{"formula": "one Au atom on suspended graphene with a H-saturated double vacancy, each of its 4 edge atoms bearing one H", "case": "where it lands", "xc": "r2SCAN+rVV10", "Bader charge of Au [e]": -0.08, "Hirshfeld moment of Au [μB]": 0.39, "net spin moment [μB]": 1, "shortest Au-C distance [Å]": 2.12}
{"formula": "bare RuAl(110)", "case": "F atom (bonded to Al and Ru of the surface) of reacted HF (split into F (on Al and Ru) and H (on Ru)), coverage 1.00 per nm²", "xc": "PBEsol ΔSCF on r2SCAN+rVV10 geometries", "remark": "its lab check passed, but had no case like this; other products may be lower", "core-level F 1s binding energy (from the Fermi level, calibrated to one measured line) [eV]": 684.30}